Calculated properties

We ran HISS on substitutional C on an O site near the amorphous Al<sub>2</sub>O<sub>3</sub>/amorphous InGaZn<sub>4</sub>O<sub>7</sub> interface (1.9 Å into the a-InGaZn<sub>4</sub>O<sub>7</sub> from interface 1) (remark: one site in one model; a metastable level in HSE06; the glass itself may hold the carrier; includes a wider rearrangement of the stack; the same calculation in HSE06 missed its lab check) and found that its E(+4/+3) − E<sub>V</sub>, with E<sub>V</sub> of amorphous InGaZn<sub>4</sub>O<sub>7</sub> is 2.79 eV, its E(+3/+2) − E<sub>V</sub>, with E<sub>V</sub> of amorphous InGaZn<sub>4</sub>O<sub>7</sub> is 2.78 eV, its E(+2/+1) − E<sub>V</sub>, with E<sub>V</sub> of amorphous InGaZn<sub>4</sub>O<sub>7</sub> is 3.27 eV, its E(+1/0) − E<sub>V</sub>, with E<sub>V</sub> of amorphous InGaZn<sub>4</sub>O<sub>7</sub> is 2.58 eV and its E(-1/-2) − E<sub>V</sub>, with E<sub>V</sub> of amorphous InGaZn<sub>4</sub>O<sub>7</sub> is 2.89 eV.

We ran r²SCAN on oxygen interstitial near the heterointerface of an amorphous HfO<sub>2</sub> film on amorphous InGaZn<sub>4</sub>O<sub>7</sub> (distance to interface 2 = 1.0 Å, in a-InGaZn<sub>4</sub>O<sub>7</sub>, CN(O) = 2 at q = +2, CN(Hf) = 2 and CN(Zn) = 1 at q = -2) (remark: one site in one model; the glass itself may hold the carrier; includes a wider rearrangement of the stack; the defect moves or rebonds away from this site; not converged with the cell's size; its depth differs with its charge; the same calculation in HSE06 missed its lab check) and found that its E(0/-2) − E<sub>V</sub>, with E<sub>V</sub> of amorphous InGaZn<sub>4</sub>O<sub>7</sub> is 1.08 eV.